{"formula": "RhPtAl2", "sg": "P4/mmm", "xc": "DFT (PBE)", "density of states within about 0.2 eV of the Fermi level [states/eV per atom]": 0.399, "mean Fermi velocity [10⁵ m/s]": 5.921}
{"formula": "trigonal ordered TiS1.5Te0.5", "sg": "#156", "case": "(0001) plane strained biaxially by +2%", "xc": "DFT-LDA", "density of states within about 0.2 eV of the Fermi level [states/eV per atom]": 0.668}
{"formula": "Ti2Co2NiSi4", "sg": "P3m1", "case": "+1.5% biaxial strain in the (11-20) plane", "xc": "DFT (PBE)", "density of states within about 0.2 eV of the Fermi level [states/eV per atom]": 0.486}
{"formula": "hexagonal Cr1 P1 Ti1", "sg": "#189", "case": "15 GPa", "xc": "DFT (PBEsol)", "density of states within about 0.2 eV of the Fermi level [states/eV per atom]": 0.474}
{"formula": "rhombohedral Ba1 Hf1 O6 Ti2", "sg": "#155", "xc": "r2SCAN meta-GGA", "density of states within about 0.2 eV of the Fermi level [states/eV per atom]": 0.296, "spin polarisation near the Fermi level [%]": 80.64, "largest spin moment on one atom [μB]": 0.804}
{"formula": "orthorhombic K1 O6 Pb2 Sc1", "sg": "#38", "xc": "DFT (PBEsol)", "remark": "doubtful", "density of states within about 0.2 eV of the Fermi level [states/eV per atom]": 0.098}
{"formula": "tetragonal Ag1 Al2 Mn1", "sg": "#123", "xc": "DFT (PBEsol)", "density of states within about 0.2 eV of the Fermi level [states/eV per atom]": 0.473, "mean Fermi velocity [10⁵ m/s]": 4.222, "spin polarisation near the Fermi level [%]": -7.93, "largest spin moment on one atom [μB]": 2.094}
{"formula": "hexagonal Cr1 Mo1 N2", "sg": "#194", "xc": "LAK", "remark": "doubtful", "density of states within about 0.2 eV of the Fermi level [states/eV per atom]": 0.623}
{"formula": "monoclinic Co1 Hf1 Ni2 Si4", "sg": "#6", "xc": "r2SCAN meta-GGA", "density of states within about 0.2 eV of the Fermi level [states/eV per atom]": 0.427}
{"formula": "orthorhombic B2 Mn1 Ta1", "sg": "#38", "xc": "r2SCAN meta-GGA", "density of states within about 0.2 eV of the Fermi level [states/eV per atom]": 0.256, "mean Fermi velocity [10⁵ m/s]": 4.115, "spin polarisation near the Fermi level [%]": 15.88, "largest spin moment on one atom [μB]": 2.390}
{"formula": "Li2PdIn", "sg": "F-43m", "xc": "r2SCAN meta-GGA", "density of states within about 0.2 eV of the Fermi level [states/eV per atom]": 0.354, "mean Fermi velocity [10⁵ m/s]": 9.339}
{"formula": "orthorhombic Al3 Ru2 W3", "sg": "#25", "xc": "DFT (PBE)", "density of states within about 0.2 eV of the Fermi level [states/eV per atom]": 0.466}